Computed values

With DFT-r2SCAN, we obtain for In3Al2P3As2 (space group R3m) (-1.2% biaxial strain in the (0001) plane) a hole mass (harmonic mean over directions) of 0.235 m_e, an energy relative to the unstrained cell of 3.461 meV/atom and a mean in-plane stress, positive in tension of -1.900 GPa.

Calculations on ordered SrSe0.4S0.4Te0.2 (space group No. 71) with DFT (LDA) yield a hole mass (harmonic mean over directions) of 0.418 m_e.

Calculations on ZrMo2O8 (space group No. 164) (+1% uniaxial strain along [1-100]) with vdW-DF-C09 (remark: doubtful) yield a hole mass (harmonic mean over directions) of 4.118 m_e.

With TASK, we obtain for C8O4Te2 (space group No. 29) a hole mass (harmonic mean over directions) of 2.190 m_e.

With DFT-r2SCAN, we obtain for Cs3TaSe4 (space group No. 121) a hole mass (harmonic mean over directions) of 2.342 m_e.

Calculations on Sc3Ga2Al2N7 (space group No. 160) (+1.2% uniaxial strain along [11-20]) with DFT-r2SCAN yield a hole mass (harmonic mean over directions) of 0.582 m_e, an energy relative to the unstrained cell of 1.675 meV/atom and a uniaxial stress, positive in tension of 4.454 GPa.

With DFT (LDA), we obtain for SrZrSeO6 (space group No. 149) a hole mass (harmonic mean over directions) of 4.389 m_e.

With rSCAN, we obtain for Ba3Ti2O7 (space group No. 44) (-1% biaxial strain in the (010) plane) (remark: doubtful) a hole mass (harmonic mean over directions) of 1.466 m_e.

Calculations on Sr2Ca2Sb2Se (space group No. 139) with DFT (LDA) yield a hole mass (harmonic mean over directions) of 0.262 m_e.

Calculations on NaLiBeGeSe4 (space group No. 82) (-1% uniaxial strain along [001]) with DFT-r2SCAN yield a hole mass (harmonic mean over directions) of 0.649 m_e.

With DFT-HSE06, we obtain for alpha-quartz GeO2 (remark: doubtful) a hole mass (harmonic mean over directions) of 3.917 m_e.

Calculations on C3H6CrN2O6 (space group No. 11) with DFT-HSE06 (remark: doubtful) yield a hole mass (harmonic mean over directions) of 4.756 m_e.

With DFT-PBEsol, we obtain for GaS (space group No. 58) a hole mass (harmonic mean over directions) of 0.647 m_e, a shear modulus (Hill average) of 23.80 GPa and a Young's modulus (Hill average) of 56.25 GPa.

With r2SCAN+D3(BJ), we obtain for BiSb5Se6Te3 (space group No. 156) a hole mass (harmonic mean over directions) of 0.308 m_e.

Calculations on CH7N7O4 (space group Pc) (+1.2% biaxial strain in the (001) plane) with HSE06+D3(BJ) (remark: doubtful) yield a hole mass (harmonic mean over directions) of 4.747 m_e.

Calculations on Pb2Mg4SSe5 (space group P3m1) (on the lattice of Pb2Cd4SSe5) with DFT-PBEsol yield a hole mass (harmonic mean over directions) of 1.124 m_e.